DFT results

* amorphous gallium-zinc oxide (1:2 Ga:Zn), Zn atom (bonded to 4 O; 3.36 Å from the defect) at interstitial H (charge -1; as H on metal; nearest metals Ga at 1.7 Å, Zn at 1.7 Å, Ga at 2.6 Å, Zn at 2.9 Å and Zn at 3.3 Å): DFT-r2SCAN (remark: not checked against measurements; a learned potential made the glass; usually not the lowest form at this charge; without the cell's charged background, about 0.2 eV higher per unit of positive charge; with the core hole its sign may differ) initial-state Zn 1s binding-energy shift (relative to its element's mean in the defect-free film) -0.04 eV, initial-state Zn 1s binding-energy shift (relative to the same atom without the defect) 0.15 eV
* a-In–Ga–Zn–O with cation ratio In:Ga:Zn = 1:1:2, Zn atom (bonded to 5 O; 2.00 Å from the defect) at an O vacancy with one H 4.3 Å away (charge -1; as H on metal; the missing O was bonded to 2 In and 2 Zn; the metals nearest to the vacant site are In at 1.7 Å, Zn at 1.9 Å, Zn at 2.0 Å, Zn at 2.6 Å and Zn at 3.3 Å): DFT-r2SCAN (remark: not checked against measurements; a learned potential made the glass; it may ionize in a larger cell; metals trap two of the electrons, and in HSE06 such forms are almost never as stable as charge +1; includes a lasting rearrangement of the glass; without the cell's charged background, about 0.2 eV higher per unit of positive charge; with the core hole its sign may differ) initial-state Zn 1s binding-energy shift (relative to its element's mean in the defect-free film) 0.17 eV, initial-state Zn 1s binding-energy shift (relative to the same atom without the defect) 0.00 eV
* amorphous indium-zinc oxide (1:3 In:Zn), Zn atom (with a share of the trapped electrons; neighbours O at 2.03 and 2.10 Å; H at 1.58 Å; nearest metal Zn at 2.66 Å; 1.28 Å from the defect) at an O vacancy holding one H (charge -1; as H on metal; the missing O was bonded to 1 In and 3 Zn; nearest metals Zn at 1.3 Å, In at 2.0 Å, Zn at 2.1 Å, Zn at 2.3 Å and Zn at 3.1 Å): DFT-r2SCAN (remark: not checked against measurements; a learned potential made the glass; it may ionize in a larger cell; metals trap two of the electrons, and in HSE06 such forms are almost never as stable as charge +1; without the cell's charged background, about 0.2 eV higher per unit of positive charge; with the core hole its sign may differ) initial-state Zn 1s binding-energy shift (relative to its element's mean in the defect-free film) 1.48 eV, initial-state Zn 1s binding-energy shift (relative to the same atom without the defect) 1.12 eV
* a-In–Ga–Zn–O with cation ratio In:Ga:Zn = 1:3:6, Zn atom (bonded to 4 O; 3.68 Å from the defect) (the higher in shift of 2 such) at an O vacancy with one H 4.2 Å away (charge -1; as H on metal; the missing O was bonded to 1 Ga and 3 Zn; the metals nearest to the vacant site are Zn at 1.4 Å, Zn at 1.4 Å, Zn at 1.6 Å, Zn at 3.4 Å and Zn at 3.4 Å): DFT-r2SCAN (remark: not checked against measurements; a learned potential made the glass; metals trap two of the electrons, and in HSE06 such forms are almost never as stable as charge +1; without the cell's charged background, about 0.2 eV higher per unit of positive charge; with the core hole its sign may differ) initial-state Zn 1s binding-energy shift (relative to its element's mean in the defect-free film) 0.20 eV, initial-state Zn 1s binding-energy shift (relative to the same atom without the defect) 0.02 eV
* amorphous indium-zinc oxide (1:1 In:Zn), Zn atom (bonded to 4 O; 3.65 Å from the defect) at an O vacancy holding one H (charge +1; as H on metal; the missing O was bonded to 1 In and 2 Zn; nearest metals Zn at 1.8 Å, In at 2.1 Å, Zn at 2.4 Å, Zn at 3.4 Å and Zn at 3.5 Å): DFT-r2SCAN (remark: not checked against measurements; a learned potential made the glass; the structure isn't a minimum in HSE06; without the cell's charged background, about 0.2 eV higher per unit of positive charge; with the core hole its sign may differ) initial-state Zn 1s binding-energy shift (relative to its element's mean in the defect-free film) 0.12 eV, initial-state Zn 1s binding-energy shift (relative to the same atom without the defect) 0.00 eV
* amorphous In-Zn oxide (In:Zn = 1:5), Zn atom (bonded to 4 O; to 5 O without the defect; 2.08 Å from the defect) at an O vacancy (charge 0; the missing O was bonded to 4 Zn; nearest metals Zn at 1.7 Å, Zn at 1.8 Å, Zn at 1.9 Å, Zn at 2.1 Å and Zn at 3.2 Å): DFT-r2SCAN (remark: not checked against measurements; a learned potential made the glass; it may ionize in a larger cell; with the core hole its sign may differ) initial-state Zn 1s binding-energy shift (relative to its element's mean in the defect-free film) 0.46 eV, initial-state Zn 1s binding-energy shift (relative to the same atom without the defect) 0.72 eV
* amorphous indium-zinc oxide (1:2 In:Zn), Zn atom (neighbours O at 1.87, 1.91 and 1.93 Å; nearest metal Zn at 2.79 Å; 2.8 Å from the defect) at an O vacancy (charge +2; the missing O was bonded to 4 Zn; nearest metals Zn at 2.0 Å, Zn at 2.4 Å, Zn at 2.8 Å, Zn at 2.8 Å and Zn at 3.1 Å): DFT-r2SCAN (remark: not checked against measurements; a learned potential made the glass; includes a lasting rearrangement of the glass; without the cell's charged background, about 0.2 eV higher per unit of positive charge; with the core hole its sign may differ) initial-state Zn 1s binding-energy shift (relative to its element's mean in the defect-free film) 0.99 eV, initial-state Zn 1s binding-energy shift (relative to the same atom without the defect) 1.03 eV
* amorphous In-Ga-Zn oxide (In:Ga:Zn = 2:1:3), Zn atom (bonded to 4 O; 3.33 Å from the defect) at an O vacancy holding two H (charge 0; as two H on metals; the missing O was bonded to 4 In; nearest metals In at 2.2 Å, In at 2.3 Å, In at 2.4 Å, In at 2.8 Å and Zn at 3.0 Å): DFT-r2SCAN (remark: not checked against measurements; a learned potential made the glass; with the core hole its sign may differ) initial-state Zn 1s binding-energy shift (relative to its element's mean in the defect-free film) 0.17 eV, initial-state Zn 1s binding-energy shift (relative to the same atom without the defect) 0.17 eV
* amorphous InGaZnO4 (cooled at 270 K/ps), Zn atom (bonded to 4 O; 3.41 Å from the defect) at an O vacancy with one H 4.0 Å away (charge +1; as H on metal; the missing O was bonded to 1 In and 2 Zn; the metals nearest to the vacant site are Zn at 1.8 Å, In at 2.2 Å, Zn at 2.3 Å, In at 2.8 Å and Ga at 3.1 Å): DFT-r2SCAN (remark: not checked against measurements; a learned potential made the glass; includes a lasting rearrangement of the glass; without the cell's charged background, about 0.2 eV higher per unit of positive charge; with the core hole its sign may differ) initial-state Zn 1s binding-energy shift (relative to its element's mean in the defect-free film) -0.04 eV, initial-state Zn 1s binding-energy shift (relative to the same atom without the defect) 0.03 eV
* amorphous In-Ga-Zn oxide (In:Ga:Zn = 3:2:1), Zn atom (bonded to 5 O; 3.49 Å from the defect) at an O vacancy (charge 0; the missing O was bonded to 3 In and 1 Zn; nearest metals In at 1.9 Å, Zn at 1.9 Å, In at 2.1 Å, In at 3.2 Å and Zn at 3.5 Å): DFT-r2SCAN (remark: not checked against measurements; a learned potential made the glass; it may ionize in a larger cell; with the core hole its sign may differ) initial-state Zn 1s binding-energy shift (relative to its element's mean in the defect-free film) -0.10 eV, initial-state Zn 1s binding-energy shift (relative to the same atom without the defect) 0.06 eV
* amorphous gallium-zinc oxide (1:5 Ga:Zn), Zn atom (neighbours O at 1.95, 2.05, 2.12 and 2.42 Å; H at 1.74 Å; nearest metal Ga at 2.96 Å; 1.74 Å from the defect) at an O vacancy with one H 2.3 Å away (charge -1; as H on metal; the missing O was bonded to 2 Ga and 1 Zn; the metals nearest to the vacant site are Ga at 1.6 Å, Ga at 1.8 Å, Zn at 2.5 Å, Zn at 2.9 Å and Zn at 3.3 Å): DFT-r2SCAN (remark: not checked against measurements; a learned potential made the glass; metals trap two of the electrons, and in HSE06 such forms are almost never as stable as charge +1; without the cell's charged background, about 0.2 eV higher per unit of positive charge; with the core hole its sign may differ) initial-state Zn 1s binding-energy shift (relative to its element's mean in the defect-free film) 0.24 eV, initial-state Zn 1s binding-energy shift (relative to the same atom without the defect) -0.44 eV
* amorphous gallium-zinc oxide (1:1 Ga:Zn), Zn atom (bonded to 4 O; 3.41 Å from the defect) at interstitial H (charge +1; as a hydroxyl; nearest metals Ga at 2.4 Å, Ga at 2.5 Å, Zn at 2.8 Å, Zn at 2.8 Å and Ga at 3.0 Å): DFT-r2SCAN (remark: not checked against measurements; a learned potential made the glass; without the cell's charged background, about 0.2 eV higher per unit of positive charge; with the core hole its sign may differ) initial-state Zn 1s binding-energy shift (relative to its element's mean in the defect-free film) 0.19 eV, initial-state Zn 1s binding-energy shift (relative to the same atom without the defect) 0.15 eV
* a-In–Ga–Zn–O with cation ratio In:Ga:Zn = 1:2:1, Zn atom (with a share of the trapped electrons; neighbours O at 1.94, 1.97 and 2.04 Å; nearest metal In at 2.66 Å; 1.74 Å from the defect) at an O vacancy (charge 0; the missing O was bonded to 2 In, 1 Ga and 1 Zn; nearest metals Zn at 1.7 Å, In at 2.1 Å, In at 2.1 Å, Ga at 2.5 Å and In at 3.3 Å): DFT-r2SCAN (remark: not checked against measurements; a learned potential made the glass; with the core hole its sign may differ) initial-state Zn 1s binding-energy shift (relative to its element's mean in the defect-free film) 0.42 eV, initial-state Zn 1s binding-energy shift (relative to the same atom without the defect) 0.57 eV
* amorphous In-Zn oxide (In:Zn = 5:1), Zn atom (neighbours O at 1.95, 1.96, 2.02 and 2.05 Å; nearest metal Zn at 3.10 Å), defect-free, quenched sample 7: DFT-r2SCAN (remark: not checked against measurements; a learned potential made the glass) initial-state Zn 1s binding-energy shift (relative to its element's mean in the defect-free film) 0.03 eV
* a-In–Ga–Zn–O with cation ratio In:Ga:Zn = 2:1:2, Zn atom (bonded to 4 O; 2.61 Å from the defect) at an O vacancy (charge 0; the missing O was bonded to 1 In, 1 Ga and 1 Zn; nearest metals Ga at 1.7 Å, Zn at 1.8 Å, Zn at 2.6 Å, In at 2.9 Å and Ga at 3.7 Å): DFT-r2SCAN (remark: not checked against measurements; a learned potential made the glass; with the core hole its sign may differ) initial-state Zn 1s binding-energy shift (relative to its element's mean in the defect-free film) 0.46 eV, initial-state Zn 1s binding-energy shift (relative to the same atom without the defect) -0.27 eV
* amorphous In-Ga-Zn oxide (In:Ga:Zn = 3:1:2), Zn atom (bonded to 4 O; 3.42 Å from the defect) at an O vacancy (charge +2; the missing O was bonded to 2 In, 1 Ga and 1 Zn; nearest metals In at 1.9 Å, Ga at 2.0 Å, In at 2.6 Å, In at 2.9 Å and Zn at 3.2 Å): DFT-r2SCAN (remark: not checked against measurements; a learned potential made the glass; includes a lasting rearrangement of the glass; without the cell's charged background, about 0.2 eV higher per unit of positive charge; with the core hole its sign may differ) initial-state Zn 1s binding-energy shift (relative to its element's mean in the defect-free film) 0.11 eV, initial-state Zn 1s binding-energy shift (relative to the same atom without the defect) -0.02 eV